[rev-vdW-DF2//r²SCAN+rVV10] fluorinated bixbyite In2O3(111), with 3.4 F per nm², reaction In(OH)* + 2 F* → In vacancy + InF2(OH)(g) at a top In atom (originally bonded to 3 O and 3 F), 1.78 nm² cell (remark: not checked against measurements): etch product desorption energy = 5.64 eV
[r²SCAN+rVV10] polar orthorhombic Hf0.5Zr0.5O2(111) thin film (space group Pca2_1) with platinum (111) top and bottom electrodes shorted together, 6 cation planes thick, ordered alloy, fcc Pt strained to fit the film, abrupt single-domain model, polarization counted from cubic fluorite, with Si in place of all the outermost cations at its top interface, polarized toward the top interface (remark: not checked against measurements; an electrode reconstructed; rough, as the potential in the film isn't linear; an electrode reconstructed in the reference capacitor): change in electron barrier height at the top interface relative to the stoichiometric interface = -0.58 eV